First-principles data

Compound  Symmetry  System  Functional  Length of the defect's C-O bond [Å]
quartz (silica)  P3_221  C interstitial (C_i), q = -2, point group C1  HSE06 at r2SCAN's lattice  1.439